Computed values

[PBE] orthorhombic ScInN2 in Pna21, orthorhombic (remark: doubtful): direction-averaged hole mass mh (harmonic mean) = 2.838 m_0
[PBE] IrCo5 in Amm2, +2% biaxial strain in the (100) plane: density of states N(E) averaged over approximately EF ± 0.2 eV = 1.104 states/eV per atom, near-EF spin polarization = -26.21 %, max. atomic spin moment ms = 1.768 μB, elastic strain energy = 12.27 meV atom⁻¹, mean biaxial stress (tension positive) = 8.239 GPa
[HSE06] rhombohedral Al2PSb in R3m, rhombohedral, under 8 GPa: computed smallest valence-to-conduction band gap at the same k-point = 1.309 eV
[revPBE] Li4YTaO6 in C2, +2.4% uniaxial strain along [100]: CBM effective mass = 0.88 m_0